First-principles data

Q: What does rev-vdW-DF2 + harmonic transition-state theory give for diffusion of F toward the bulk at the Al/Ni-terminated NiAl(110) surface (F areal density 1.4 nm⁻², from the energetically preferred site in the top 2.15 Å to that 2.15–4.3 Å below the surface) (remark: not checked against measurements)?
A: The log10 of the rate constant in s⁻¹ (200 °C) is 8.4, the log10 of the rate constant in s⁻¹ (300 °C) is 9.1 and the log10 of the rate constant in s⁻¹ (400 °C) is 9.6.

Task: estimate the rev-vdW-DF2 + harmonic transition-state theory result for C out-diffusion at the Co/Si-terminated CoSi2(110) surface (1.2 C/nm², most stable site at 2.15–4.3 Å depth → most stable site at depth ≤ 2.15 Å) (remark: not checked against measurements; metastable, as a structure with a displaced host atom lies lower; a lower route may have been missed; a lower minimum on the inner side makes the barrier from there higher).
Answer: log10 of the rate constant in s⁻¹ (200 °C) 7.8, log10 of the rate constant in s⁻¹ (300 °C) 8.7 and log10 of the rate constant in s⁻¹ (400 °C) 9.4

Q: What does transition-state theory on r2SCAN-D4//PBE0-D3(BJ) with Lindemann falloff give for the gas-phase reaction Al(N(CH3)2)2(Me-amd) → Al(CH3NC(CH2)NCH3)(N(CH3)2) + HN(CH3)2 (Me-amd: N,N'-dimethylacetamidinate) (remark: the same calculation in ωB97M-V missed its lab check on main-group rates; the saddle lies below the separated products)?
A: The log10 of the rate constant in s⁻¹ (300 °C, in 100 Pa of N2) is -3.3.

Q: What does transition-state theory on r2SCAN+rVV10 give for the reaction Zr-O + H2O → Zr-OH + H-O of one molecule with one Zr-O bond in amorphous ZrSiO4 (at one 2.12 Å bond picked as typical, with the attacked Zr bonded to 7 O, and the leaving O to 3 Zr at angles of 109° and 132° to the bond) (remark: not checked against measurements; a learned potential made the glass; other bonds change too; the search is unsure in glasses with a metal; includes the molecule's move from another atom, where it may react more easily; rough, as the saddle's unstable mode wasn't resolved; the attacked bond doesn't fully break; no tunnelling or back reaction)?
A: The log10 of the rate constant in s⁻¹ (once the molecule is beside the bond, 400 °C) is -4.7 and the log10 of the rate constant in s⁻¹ (once the molecule is beside the bond, 900 °C) is 2.6.

Task: estimate the r2SCAN+rVV10 + harmonic transition-state theory on rescaled rev-vdW-DF2 geometries and vibrations result for inward N diffusion at Ru(0001) (weakest-bound N_ads of 6 per cell (10.5 atoms nm⁻²), starting in the first 2.15 Å below the surface and ending 2.15–4.3 Å below it, both at minimum-energy sites, coadsorbates staying on the surface) (remark: not checked against measurements).
Answer: log10 of the rate constant in s⁻¹ (200 °C) -5.3, log10 of the rate constant in s⁻¹ (300 °C) -2.1 and log10 of the rate constant in s⁻¹ (400 °C) 0.2

Q: What does transition-state theory on PBE0-D3(BJ) with Lindemann falloff give for the gas-phase reaction cyclo[CHCHCHCHCHCHCHCH] → cyclo[CCHCHCCHCHCHCH] + H2 (remark: the same calculation in ωB97M-V missed its lab check on main-group rates)?
A: The log10 of the rate constant in s⁻¹ (300 °C, in 100 Pa of N2) is -28.2.

Q: What does transition-state theory on r2SCAN+rVV10 give for the reaction Si-N + NH3 → Si-NH2 + H-N of one molecule with one Si-N bond in a-SiCN:H with 39 at.% H (modeled as Si36N22C28H54) (at one reaction site screened for a low transition-state energy, with a 1.77 Å bond, first shell of attacked Si: 2 N and 2 C, of leaving N: 1 H and 2 Si at 116° and 118° from that bond) (remark: not checked against measurements; the glass is a bond-switching model; may be several orders of magnitude too high; no tunnelling or back reaction)?
A: The log10 of the rate constant in s⁻¹ (once the molecule is beside the bond, 25 °C) is -8.5 and the log10 of the rate per bond in s⁻¹ (in equilibrium with the gas at 1 bar, 25 °C) is -8.5.

Q: What does RPBE + harmonic transition-state theory on rescaled rev-vdW-DF2 geometries and vibrations give for inward B diffusion at Pt(111) (B coverage 2.1 × 10¹⁴ cm⁻², on-surface → subsurface (to 2.15 Å depth), lowest-energy site for each) (remark: not checked against measurements)?
A: The log10 of the rate constant in s⁻¹ (200 °C) is 13.0, the log10 of the rate constant in s⁻¹ (300 °C) is 13.1 and the log10 of the rate constant in s⁻¹ (400 °C) is 13.1.

Task: estimate the rev-vdW-DF2 + harmonic transition-state theory result for inward diffusion of P at the Al-terminated Al3Ta(110) surface (1.4 P atoms/nm², from its most stable site on the surface to that 2.15 to 5 Å deep) (remark: not checked against measurements; the saddle leads to a state with a displaced host atom).
Answer: log10 of the rate constant in s⁻¹ (200 °C) -35.9, log10 of the rate constant in s⁻¹ (300 °C) -27.4 and log10 of the rate constant in s⁻¹ (400 °C) -21.5

Task: estimate the transition-state theory on r2SCAN+rVV10 result for the reaction Si-N + H2O → Si-OH + H-N of one molecule with one Si-N bond in amorphous SiOCN with 11 at.% H (Si40O40N18C10H14 model) (for one typical Si–N bond of length 1.76 Å, Si bound to 2 O and 2 N, departing N bound to 3 Si, Si–N–Si angles of 119° and 124° to this bond) (remark: not checked against measurements; the glass is a bond-switching model; may be several orders of magnitude too high; no tunnelling or back reaction).
Answer: log10 of the rate constant in s⁻¹ (once the molecule is beside the bond, 25 °C) -21.7

Task: estimate the r2SCAN+rVV10 + harmonic transition-state theory on rescaled rev-vdW-DF2 geometries and vibrations result for inward H diffusion at Nb(110) (hydrogen coverage 1.6 nm⁻², from the most favorable site at most 2.15 Å beneath the surface to the most favorable one 2.15–4.3 Å beneath it, neglecting quantum tunneling).
Answer: log10 of the rate constant in s⁻¹ (200 °C) 11.9, log10 of the rate constant in s⁻¹ (300 °C) 12.1 and log10 of the rate constant in s⁻¹ (400 °C) 12.3

Task: estimate the transition-state theory on r2SCAN+rVV10 result for the reaction Si-Si + H2 → Si-H + H-Si of one molecule with one Si-Si bond in a-SiC:H with 42 at.% H (modeled as Si40C44H60) (at one 2.4 Å bond picked as typical, with the attacked Si bonded to 3 C and 1 Si, and the leaving Si to 1 H, 1 C and 2 Si at angles of 106°, 107° and 115° to the bond) (remark: not checked against measurements; the glass is a bond-switching model; other bonds change too; may be several orders of magnitude too high; the highest of 2 saddles; a higher saddle may lie on the way; no tunnelling or back reaction).
Answer: log10 of the rate constant in s⁻¹ (once the molecule is beside the bond, 25 °C) -32.2 and log10 of the rate per bond in s⁻¹ (in equilibrium with the gas at 1 bar, 25 °C) -35.3

Task: estimate the RPBE + harmonic transition-state theory on rescaled rev-vdW-DF2 geometries and vibrations result for outward diffusion of C at the Ir(111) surface (1.7 C atoms/nm², from its most stable site 2.15 to 4.3 Å deep to that up to 2.15 Å deep).
Answer: log10 of the rate constant in s⁻¹ (200 °C) -10.7, log10 of the rate constant in s⁻¹ (300 °C) -6.6 and log10 of the rate constant in s⁻¹ (400 °C) -3.7

Q: What does r2SCAN+rVV10 + harmonic transition-state theory on rescaled rev-vdW-DF2 geometries and vibrations give for N diffusing outward at the Rh(100) surface (1.7 N atoms/nm², from the most stable subsurface site within 2.15 Å of the surface to the most stable surface site)?
A: The log10 of the rate constant in s⁻¹ (200 °C) is 12.2, the log10 of the rate constant in s⁻¹ (300 °C) is 12.3 and the log10 of the rate constant in s⁻¹ (400 °C) is 12.5.

Q: What does transition-state theory on r2SCAN+rVV10 give for the reaction P=O + NH3 → P(NH2)-OH of one molecule with one P=O bond in phosphosilicate glass with one P to eight Si (modelled as Si32P4O74) (at one 1.45 Å bond picked as typical, with the attacked P bonded to 4 O, and the double bond's O to 1 P) (remark: not checked against measurements; the glass is a bond-switching model; may be several orders of magnitude too high; no tunnelling or back reaction)?
A: The log10 of the rate constant in s⁻¹ (once the molecule is beside the bond, 25 °C) is -18.9 and the log10 of the rate per bond in s⁻¹ (in equilibrium with the gas at 1 bar, 25 °C) is -18.9.

Q: What does transition-state theory on r2SCAN-D4//PBE0-D3(BJ) with Lindemann falloff give for the gas-phase reaction AlH(CH3)F → AlF + CH4 (remark: the same calculation in ωB97M-V missed its lab check on main-group rates)?
A: The log10 of the rate constant in s⁻¹ (300 °C, in 100 Pa of N2) is -14.9.